- trigonal Mg₄Sb₂O₉ in P3̄c1, Fe-on-Mg substitution (Fe_Mg), 4d position, fractional coordinates 1/3, 2/3, 0.31, growth conditions that best promote this defect: r²SCAN with HSE06 band edges defect formation energy at mid-gap -0.12 eV
- tetragonal LaScZrIr₂ in I4̄m2, Mössbauer signal from 193Ir nuclei: r2SCAN Ir Mössbauer ΔEQ -4.09 mm/s, electric field gradient (EFG) Vzz at iridium nuclei -26.5 ×10²¹ V/m², Ir-site field-gradient asymmetry parameter 0.01